First-principles data

We ran r2SCAN meta-GGA on Ta at the Σ5 (310)[001] symmetric tilt grain boundary in fcc Ir (substituting on the most compressed Ir site, one solute atom per 0.94 nm²) (remark: this method missed its lab check) and found that its segregation energy ΔE_seg from a bulk Ir substitutional site (negative if bound) is -0.35 eV.